Simulation summary

Crystal; Symmetry; Case; Method; Remark; Result
ordered Hf0.6Zr0.4N; C2/m, no. 12; -2.4% uniaxial strain along [001]; LAK; doubtful: it includes the strain energy of another functional's geometry; energy relative to the unstrained cell 13.69 meV/atom
calcite calcium carbonate; -; +0.8% biaxial strain in the (0001) plane; HSE06@PBE; -; calculated band gap 7.22 eV